DFT results

Within r2SCAN+rVV10, the (001) orthorhombic Y3Pt surface [No. 62] (12.9-Å-thick slab) is found to have an E_vac − EF of 3.47 eV. Within PBEsol, trigonal K2AgCoH6 [No. 164] is found to have a softest optical mode frequency at q = 0 (negative if unstable) of 51.75 1/cm. Within MACE-MPA-0 (machine-learned potential), monoclinic Co5Ni4Cu3 [No. 8] is found to have a mean atomic volume of 11.2 A^3/atom. orthorhombic Cd4Hg2SeSTe4 [No. 21] was studied in r²SCAN, where its polycrystalline shear wave velocity equals 1.527 km s⁻¹ and its Debye temperature (elastic) equals 160.3 K. The (11-20) surface of Ir2InO6 [P-31m] (5.1 Å film) was studied in PBEsol (remark: doubtful: the reference from which the result counts may be unsound), where its surface energy σ equals 1.39 J m⁻². hexagonal YPd3Al2 [No. 194] was studied in r²SCAN, where its lattice parameter a equals 4.329 Å and its lattice parameter c equals 12.69 Å. the (11-20) hexagonal IrPd5 surface [No. 187] (4.1-Å-thick slab) was studied in HSE06, where its E_vac − EF equals 4.68 eV. A (110) film of NiAu2Zn (about 8 Å thick, with Pd for the outermost Au) was studied in WC (remark: doubtful), where its density of states N(E) averaged over approximately EF ± 0.2 eV equals 0.607 states/eV per atom.